First-principles data

crystal & system & theory & remark & total electron ionization (EI) cross-section maximum [Å²] \\
\hline
gaseous SiCl4(NHMe2) & name: tetrachloro(dimethylamine)silicon & binary-encounter-Bethe (BEB) theory on G0W0 levels//ωB97X-D3(BJ) & this method missed its lab check & 25.2 \\